Within transition-state theory on PBEsol, a single Ti adatom on Ru(10-10) (remark: the same calculation in r2SCAN+rVV10 missed its lab check on barriers; only a scale, as the barrier is under 3 kT) is found to have a Γ_hop per path in the easiest direction at 250 °C of 4.1e+11 s⁻¹ and a Γ_hop per path in the easiest direction at 400 °C of 6.8e+11 s⁻¹.

a free-standing (110) film of 6 cation layers cut from rutile (P42/mnm) TiO2 (2×1 cell, bare, doped with 1 Al for Ti and 1 interstitial H per 38 Å² cell, dopants in the outermost cation layer) was studied in r2SCAN+rVV10 (remark: this method missed its lab check), where its Al segregation energy with respect to the middle of the slab (negative values favor segregation) equals -0.207 eV per Al.

Within RPBE//rev-vdW-DF2, the reaction SiH3CH3* → SiH2CH3* + H* on Si-terminated CoSi2(111) precovered with 1.8 PF3 per nm² (periodic surface cell of 1.12 square nanometres) (remark: not checked against measurements) is found to have a reaction energy at infinite separation of the adsorbed species of -0.58 eV.

Within rev-vdW-DF2 on r2SCAN+rVV10 geometries, the reaction Si-O + HCl → Si-Cl + H-O of one molecule with one Si-O bond in non-crystalline HfSiO4 (one bond selected for low E_product, r = 1.6 Å, θ(Si–O–Si) = 130°, nearest neighbors of attacked Si: 4 O, of leaving O: 2 Si) (remark: the same calculation in r2SCAN+rVV10 missed its lab check on reaction energies; a learned potential made the glass; the search is unsure in glasses with a metal; the molecule splits at another bond first; the attacked bond doesn't fully break) is found to have a reaction energy ΔE referenced to the isolated molecule and the bare glass, negative if favorable of -0.48 eV.

Within PBEsol at r2SCAN's lattice, C at the P position complexed with a P-on-In antisite defect in cubic InP [F-43m] (charge +1, C3v symmetry, local vibrational mode: the 3rd highest of 8 found about its light atoms) (remark: further local modes may be missing; may lie within the host's longitudinal optical band) is found to have a harmonic wavenumber for a supercell of 64 lattice sites with single-k-point sampling of 336 cm⁻¹.

Within r2SCAN meta-GGA, an O vacancy with added S near the interface of amorphous HfO2 on amorphous InGa3Zn2O8 (0.2 Å into the amorphous HfO2 from interface 1) (remark: one site in one model; shallow levels aren't counted; the passivant doesn't stay bonded at the defect; the defect moves or rebonds away from this site; includes a wider rearrangement of the stack; a more oxidized form may be more stable) is found to have a stable defect charge at EF − EV = 0, with EV that of a-InGa3Zn2O8 of 6 e and a thermodynamically stable charge state for EF at the a-InGa3Zn2O8 CBM of 4 e.

Within ωB97M-V/SMD//B3LYP-D4, the aqueous cleavage of the Si-O bond of Si(OSiH3)(OH)2-OSiH3 (a cluster model of SiO2) by F⁻ (4 further explicit waters, etchant at 1 mol/L, associative path) (remark: this method missed its lab check) is found to have a gas-phase electronic contribution to ΔG‡ at 25 °C of -102.2 kJ/mol, a continuum solvation term of the activation Gibbs energy ΔG‡ at 25 °C of 84.0 kJ/mol, a contribution of the zero-point energy change to the free energy of activation at 25 °C of 14.4 kJ/mol, a thermal enthalpy term ΔH‡_therm of the Gibbs energy of activation at 25 °C of -5.2 kJ/mol and a −TΔ‡S (25 °C) of 68.4 kJ/mol.

Within rev-vdW-DF2, Cu(hfac)(vtms) adsorbed on Al/Cu-terminated η2-CuAl(001) (axes b < c < a) (hfac: hexafluoroacetylacetonate, vtms: vinyltrimethylsilane, SiC5H12) is found to have a shortest bond from adsorbate Cu to surface Cu of 2.49 angstrom, a minimum adsorbate–surface Cu–Al distance of 2.61 angstrom, a minimum adsorbate–surface O–Al distance of 1.78 angstrom, a minimum adsorbate–surface C–Al distance of 2.17 angstrom, a longest Cu–C bond in the adsorbed species of 2.22 angstrom and a longest C–C bond in the adsorbed species of 1.53 angstrom.

Within r2SCAN on r2SCAN+rVV10 geometries, one H2O molecule in amorphous ZrSiO4 (at one cell's lowest site, centred 2.39 Å from the nearest atom of the undisturbed glass, closest contact H to O 2.00 Å) (remark: not checked against measurements; a learned potential made the glass; bonds of the glass change; for the intact gas, which may also react with the glass) is found to have a gas insertion energy E_ins (w.r.t. the free gas, negative for binding) of -0.87 eV.

Within transition-state theory on PBEsol with r2SCAN+rVV10's prefactor, a single Pd adatom on bare wurtzite ZnO(10-10) (remark: the same calculation in r2SCAN+rVV10 missed its lab check on barriers) is found to have a Γ_hop per path in the easiest direction at 25 °C of 9.6e+06 s⁻¹, a Γ_hop per path in the easiest direction at 100 °C of 1.1e+08 s⁻¹, a Γ_hop per path in the easiest direction at 250 °C of 1.7e+09 s⁻¹ and a Γ_hop per path in the easiest direction at 400 °C of 7.9e+09 s⁻¹.

Within HSE06 on r2SCAN geometries, an O atom (bonded to 1 In and 2 Ga; 2.78 Å from the defect) at an O vacancy (charge 0; the missing O was bonded to 1 In, 2 Ga and 1 Zn; nearest metals In at 1.6 Å, Ga at 1.7 Å, Ga at 2.3 Å, Zn at 2.8 Å and Ga at 3.4 Å) in amorphous In-Ga-Zn oxide (In:Ga:Zn = 2:3:1) (remark: such values missed their lab check; a learned potential made the glass) is found to have a nuclear quadrupole coupling constant C_Q of ¹⁷O of 3.86 MHz.

the aqueous cleavage of the Si-Ge bond of Si(GeH3)(SiH3)(OH)-GeH3 (a cluster model of SiGe) by water (3 further explicit waters, in pure water, direct path with no adduct) was studied in LC-ωPBE-D3(BJ)/SMD//B3LYP-D4 (remark: this method missed its lab check; the change with temperature is unreliable; ωB97M-V's barriers for Ge and SiGe are far above those from measured etch rates), where its log10 of the Eyring rate constant per bond (s⁻¹) in pure water at 80 °C equals -3.4 and its log10 of the Eyring rate constant per bond (s⁻¹) in pure water at 160 °C equals -2.0.

an interstitial metal atom, Pd, in a-SiN:H with hydrogen concentration of 20 at.% (charge +2, Fermi level at the gap centre, ⟨lowest-energy site⟩ averaged over the simulation cells) was studied in PBEsol on r2SCAN geometries (remark: not checked against measurements; the glass is a bond-switching model; the guest binds to a flaw of the glass in some cells), where its solution energy relative to bulk Pd equals 3.17 eV and its solution energy relative to a free Pd atom equals -1.27 eV.

Sc on Si's site next to interstitial C in 4H-SiC [P63mc] (on the quasi-cubic site of Si, net spin 0 μB at charge -1 and 1 μB at charge -2) was studied in HISS, where its mass-weighted structural difference ΔQ = (Σ mi ΔR_i²)^½ between charge states -1 and -2 equals 1.12 amu^½ Å and its maximum atomic displacement between charge states -1 and -2 equals 0.10 angstrom.

The recoil ejection of HfF from the surface of rearranged form of bare monoclinic HfO2(001), then modified (O replaced by 2 F: 0.9 per nm²) (kick along the outward normal to the group HfF as a whole with ligands that it shared with its neighbours, which has 5 Hf-O and 1 F-Hf bonds to the surface and whose Hf lies 1.20 Å below the highest atom, 1.06 nm² cell at 0 K) was studied in r2SCAN molecular dynamics (remark: not checked against measurements; may be off, as the trajectory didn't conserve energy well; a weaker kick sends it skimming sideways, and might free it in the end; the threshold for a recoil of one of its atoms alone could be quite different), where its threshold kick energy for the Hf to escape as HfFO2 equals 18.6 eV.

Within HSE06 hybrid DFT, C at the N position complexed with O at the N position in wurtzite AlN (charge +1, spin 1/2, about C1 symmetry, nucleus: Al with 3 N at 1.88 to 1.90 Å and 1 C at 1.95 Å, 1.95 Å from the atom with the most spin) (remark: the isotropic part lacks core polarization) is found to have a smallest-magnitude principal value of the ²⁷Al hyperfine tensor of -20.2 MHz, an intermediate-magnitude principal value of the ²⁷Al hyperfine tensor of -24.9 MHz and a largest-magnitude principal value of the ²⁷Al hyperfine tensor of -25.5 MHz.

Within CCSD(T)//ωB97X-D3(BJ), the gas-phase ion-pair formation e⁻ + SbMe2(NEtMe) → SbMe(NEtMe)⁺ + CH3⁻ + e⁻ (remark: not checked against measurements) is found to have a thermochemical threshold Eth(0 K) of 8.63 eV.

Bi at the B position in zinc blende BP [F-43m] was studied in HSE06 hybrid DFT (remark: spin-orbit coupling matters here, and is left out), where its transition level ε(+2/+1) measured from the VBM equals 0.83 eV, its transition level ε(+2/+1) measured down from the CBM equals 1.13 eV, its transition level ε(+1/0) measured from the VBM equals 1.30 eV and its transition level ε(+1/0) measured down from the CBM equals 0.66 eV.

gaseous SiHFI2 (name: fluorodiiodosilane) was studied in binary-encounter-Bethe (BEB) theory on G0W0 levels//ωB97X-D3(BJ) (remark: not checked against measurements), where its total electron-impact ionization cross section at 12 eV equals 1.12 Å², its total electron-impact ionization cross section at 15 eV equals 3.59 Å², its total electron-impact ionization cross section at 20 eV equals 7.11 Å², its total electron-impact ionization cross section at 30 eV equals 11.5 Å², its total electron-impact ionization cross section at 50 eV equals 14.3 Å² and its total electron-impact ionization cross section at 70 eV equals 14.5 Å².

Co diffusion along the Σ13 (320)[001] symmetric tilt grain boundary in fcc Cu was studied in r2SCAN meta-GGA (remark: this method missed its lab check), where its vacancy-mediated migration barrier of substitutional Co on Cu sites along [001], as an Co–vacancy pair equals 0.57 eV and its activation energy for migration of the Co interstitial or interstitialcy along [001] equals 0.83 eV.

Within CCSD(T)//ωB97X-D3(BJ), the gas-phase dissociative electron attachment e⁻ + TiCl2(NEtMe) → TiCl2 + NEtMe⁻ (remark: not checked against measurements) is found to have a thermochemical threshold Eth(0 K) of 3.07 eV.

Within DD-PBE0 on HSE06 geometries, Re at the Ga position in InGaZnO4 [P2/m] (Ga and Zn ordered in rows, charge +2, spin 1, about Cs symmetry, nucleus: In with 6 O at 2.13 to 2.25 Å, 3.69 Å from the atom with the most spin, mean of 2 alike) (remark: the sign means little, as η is near 1) is found to have a CQ(¹¹⁵In) of 157 MHz.

Within RPBE//r2SCAN+rVV10, the reaction O-Ta(NtBu)(NMe2)2* + NH3 → O-Ta(NtBu)(NH2)(NMe2)* + HNMe2 (co-reactant's ligand exchange; following O-H* + Ta(NtBu)(NMe2)3 → O-Ta(NtBu)(NMe2)2* + HNMe2; the grafted Ta is bonded to one O of the surface) on α-cristobalite SiO2(101) with 4.9 single silanols per nm² (1.63 nm² cell) (remark: r2SCAN+rVV10 missed its lab check on barriers; a lower path may exist) is found to have an Ea (from the adsorbed state) of 0.91 eV, a transition state energy ETS referenced to the non-interacting reactants of 0.95 eV, a reverse barrier from the adsorbed products of 0.52 eV and a largest energy rise from any state to any later state along the reaction coordinate, including product desorption of 0.95 eV.

Within HSE06 on r2SCAN geometries, an O atom (bonded to 1 In and 3 Zn; 2.95 Å from the defect) at an O vacancy (charge 0; the missing O was bonded to 1 In and 2 Zn; nearest metals Zn at 1.6 Å, Zn at 1.6 Å, In at 1.9 Å, Zn at 3.3 Å and Zn at 3.4 Å) in amorphous In-Zn oxide (In:Zn = 1:2) (remark: such values missed their lab check; a learned potential made the glass) is found to have a nuclear quadrupole coupling constant C_Q of ¹⁷O of -1.89 MHz.